DFT results

| crystal | symmetry | case | functional | remark | result |
|---|---|---|---|---|---|
| bare TiN(100) | - | Si atom (bonded to 4 O, and to N of the surface) of intact adsorbed Si(OEt)4, coverage 0.86 per nm² | PBEsol ΔSCF on r2SCAN+rVV10 geometries | not checked against measurements; the hole is probably overscreened in this small cell | core-level Si 2p3/2 binding-energy shift (relative to Si bonded to 4 O in gaseous Si(OEt)4, after adding the adsorbate-free surface's work function) -1.63 eV |
| α-aluminium oxide | #167 | La substituting for Al adjacent to Cl substituting for O, charge 0, spin 1/2, about C1 symmetry, nucleus: O with 4 Al at 1.86 to 2.09 Å and 1 La at 2.81 Å, 2.81 Å from the atom with the most spin | HSE06 | this charge is never the stable one | principal component of A(¹⁷O) with the smallest absolute value -63.2 MHz; intermediate-magnitude principal value of the ¹⁷O hyperfine tensor -63.5 MHz; largest-magnitude principal value of the ¹⁷O hyperfine tensor -74.3 MHz; core correction A1c to the ¹⁷O Fermi-contact hyperfine coupling 1.47 MHz |